When YSc2InN4 in I4/mmm is calculated with HSEsol, the computed lowest direct bandgap is 1.707 eV.

When A-type lutetium oxide is calculated with HSE06@PBE, the computed lowest direct bandgap is 5.826 eV. When Lu2O3 (cubic, Ia-3) is measured, the band gap is 5.8 eV.

When a sheet of BiSbS2I2 in Pmn21 (2L) is calculated with PBE+D3(BJ), the computed lowest direct bandgap is 1.538 eV.

We ran LDA on the (010) facet of MgCdZn2Te4 in Cm (8.8 Å thick layer) and found that its computed lowest direct bandgap is 1.793 eV.